DFT results

tetragonal FePd4 (I4/m) was studied in MEAM (force field), where its mean atomic volume equals 14 Å3/atom.
tetragonal RuIr2Co (I-4m2) was studied in r2SCAN+rVV10, where its mean density of states in a window of roughly ±0.4 eV centred on E_F equals 1.171 states/eV per atom.
Within v2-sregTM, a neutral Pd monovacancy (V(Pd)) in rhombohedral Sc4Pd2Al (R-3m) (28-atom cell) is found to have a mean density of states in a window of roughly ±0.4 eV centred on E_F of 0.895 states/eV per atom.
Within r²SCAN, substitutional Sb on the Ge site (Sb(Ge)) in tetragonal La2Ni4GeP3 (P-4m2) (1 in 4) is found to have a substitution energy of 0.8 eV.
Within GGA-PBEsol, a neutral Ga antisite on the Zn site (Ga(Zn)) in tetragonal BaZn2GaP (I4mm) (25-atom cell) is found to have a mean density of states in a window of roughly ±0.4 eV centred on E_F of 0.224 states/eV per atom.
Within r²SCAN, the (101) surface plane of tetragonal CaSc4Zn5 (P4/mmm) (9.9 Å film) is found to have a γ_surf of 1.5 J m⁻².
A neutral C monovacancy (V(C)) (next to 6 Zr) in trigonal HfZrC2 (P-3m1) (36-atom cell) was studied in r²SCAN, where its mean density of states in a window of roughly ±0.4 eV centred on E_F equals 0.142 states/eV per atom.
tetragonal SrMg2PtGe (I4mm) was studied in r²SCAN, where its a equals 4.450 Å and its lattice constant c equals 11.35 Å.
A neutral Ga-on-Cu antisite in CaPtCuGa2 (I-4m2) (25-atom cell, from the pure elements) was studied in PET-OMAD-S (machine-learned potential), where its defect formation energy equals -0.2 eV.
rhombohedral ZnReF6 (R-3) was studied in HISS, where its m_h* (harmonic average over directions) equals 4.685 m0 and its maximum local spin moment equals 1.867 Bohr magnetons.
Within r2SCAN+D3(BJ), the (010) surface plane of monoclinic Mg2La3In4 (C2/m) (9.9 Å film) is found to have a calculated VBM–CBM gap of 0.0 eV.
monoclinic Mg3ZnS2Se2 (Pm) was studied in PET-OMat-S (machine-learned potential), where its maximum zone-centre vibrational frequency of the computational cell equals 334.8 cm⁻¹ and its ΔE_mix vs. Pmn21 Zn2SSe and Pmn21 Mg2SSe equals 15.92 meV/atom.